Simulation summary

Task: estimate the r2SCAN meta-GGA result for Fe3GaC (space group R-3m).
Answer: magnetic moment 0.00 μB per atom

Task: estimate the r2SCANh result for Sr3Pr4O9 (space group P-3m1).
Answer: volume 16.6 Å³ per atom

Q: What does r2SCAN meta-GGA give for Co3Ni2 (space group P4132)?
A: The shear modulus is 81 GPa and the Young's modulus is 215 GPa.

Q: What does RPBE give for the (112) facet of Sc2Co2NiSi (space group Cmcm) (remark: on (112), next to Co, Ni and Sc)?
A: The barrier to splitting adsorbed N2 in RPBE is 0.92 eV, the transition-state energy for splitting N2 in RPBE is -0.03 eV and the energy of N2's fragments side by side in RPBE is -1.67 eV.

Task: estimate the r2SCAN meta-GGA result for the (100) surface of rock-salt YTe (space group Fm-3m).
Answer: work function 3.21 eV

Q: What does r2SCAN meta-GGA give for Ta6Co8Be15 (space group Fm-3m)?
A: The computed band gap is 0.00 eV.

Q: What does r2SCANh give for Ca10Ti9H4O26 (space group Pm)?
A: The magnetic moment is 0.00 μB per atom.

Q: What does r2SCAN meta-GGA give for SrSnS2 (space group R-3m)?
A: The magnetic moment is 0.00 μB per atom.

Task: estimate the r2SCAN meta-GGA result for In8Al8Se7S9 (space group P-1).
Answer: volume 27.2 Å³ per atom

Q: What does HSE06 hybrid DFT give for MgAs2O6 (space group P42/mnm)?
A: The computed least direct gap is 2.86 eV and the density is 5.36 g/cm³.

Task: estimate the r2SCAN+rVV10 result for LiMg2InO4 (space group I-4m2).
Answer: volume 9.8 Å³ per atom

Task: estimate the band alignment in G0W0 (on r2SCAN's bands) result for the (10-10) facet of Ba3P6O6N8 (space group P-3) (remark: about 1.9 eV less on a face of like energy).
Answer: ionisation energy by G0W0 at the most stable face 6.59 eV and electron affinity by G0W0 at the most stable face -0.44 eV